First-principles data

| formula | symmetry | case | theory | remark | result |
|---|---|---|---|---|---|
| monoclinic ZrO2 | P21/c | Ga on Zr's site next to N on O's site, charge -1, spin 1/2, on the O site with 3 Zr at a mean 2.09 Å, about C1 symmetry, nucleus: Zr with 6 O at 2.05 to 2.30 Å and 1 N at 2.21 Å, 2.21 Å from the atom with the most spin | PBEsol on HSE06 geometries | this charge is never the stable one | quadrupole coupling eQVzz/h of ⁹¹Zr -24.1 MHz; net spin on the atom (in its Voronoi cell) -0.007 electrons |
| ZrHfO4 | Pc, no. 7 | Ta dopant on a Hf site complexed with a N dopant on an O site (Ta_Hf–N_O), polar orthorhombic phase, Hf and Zr in alternate (001) planes, charge +1, spin 1/2, on the O site with 2 Hf and 1 Zr at a mean 2.11 Å, about C1 symmetry, nucleus: Zr with 6 O at 2.03 to 2.26 Å and 1 N at 2.28 Å, 2.28 Å from the atom with the most spin | r²SCAN on HSE06 geometries | not checked against measurements; this charge is never the stable one | quadrupole coupling eQVzz/h of ⁹¹Zr -23.8 MHz |